Computed values

ScInSe2 in R3m, (11-20) surface plane, 9.6 Å thick film by MVS => electron affinity 3.87 eV
AlBAs2 in R3m, (11-20) surface plane, 9.2 Å thick film by DFT-PBEsol => electron affinity 4.61 eV
PdSeO3, P substituting for O (3-fold site) in a sheet, 1 in 18 by vdW-DF-C09 (remark: doubtful) => electron affinity 4.39 eV
Cd2HgTe3 in Cc, (010) surface plane, 13.8 Å thick film by HISS => electron affinity 4.02 eV
La2Zr2O5Te2 in I4/mmm, (101) surface plane, 4.1 Å thick film by DFT-PBEsol => electron affinity 3.00 eV
RbLi2F3 in I4/mmm, (100) surface, 3.9 Å film by hybrid DFT (HSE06) => electron affinity 0.85 eV
Hf2Ti2SnS10, Te substituting for S (TeS) (next to 1 Sn and 2 Ti) in a sheet, on 1 of 30 sublattice sites by hybrid DFT (HSE06) => electron affinity 5.38 eV
BiNbO4 in C2/c, (010) surface plane, 11.2 Å thick film by DFT-PBEsol => electron affinity 4.67 eV